quartz (silicon(IV) oxide) (space group P3$_{2}$21, #154), complex of a substitutional Ga impurity at the Si site and a substitutional Al impurity at the Si site (Ga$_{Si}$–Al$_{Si}$) by DFT-HSE06 (remark: the host may rearrange around Al_Si–Ga_Si(+1)) → binding energy of the complex (Al$_{Si}^{+}$ + Ga$_{Si}^{0}$ -> (Al$_{Si}$-Ga$_{Si}$)$^{+}$, energy released on pairing) 0.75 eV
parascandolaite (potassium trifluoromagnesate), Mg self-interstitial (Mg$_{i}$), under the most favorable growth conditions for the defect by r2SCAN with HSE06 band edges (remark: further charges may be stable) → defect formation energy at mid-gap 1.07 eV